Calculated properties

IrSi (Pnma) (MnP-type structure, axes b < a < c, in shear on (001) along [010], other stresses relaxed) was studied in DFT (r2SCAN), where its d(Ir–Si) of the most stretched bond at shear strain γ = 0% equals 2.554 Å, its d(Ir–Si) of the most stretched bond at shear strain γ = 1.4% equals 2.559 Å, its d(Ir–Si) of the most stretched bond at shear strain γ = 3.5% equals 2.566 Å, its d(Ir–Si) of the most stretched bond at shear strain γ = 7% equals 2.582 Å, its d(Ir–Si) of the most stretched bond at shear strain γ = 10.5% equals 2.611 Å and its d(Ir–Si) of the most stretched bond at shear strain γ = 12.2% equals 2.646 Å.